When NaLiS [F-43m, #216] is calculated with r²SCAN (remark: doubtful: it includes the strain energy of another functional's geometry), the energy of mixing from Li2S and Na2S in the Fm-3m structure is 67.56 meV/atom.